Simulation summary

Crystal  Symmetry  Functional  Remark  Mixing energy relative to GaBN2 and GaBAs2 in the P3m1 structure [meV atom⁻¹]
monoclinic Ga3B3As2N4  Cm, #8  DFT (PBEsol)  doubtful: the cell and its end members may not have kept one structure  255.8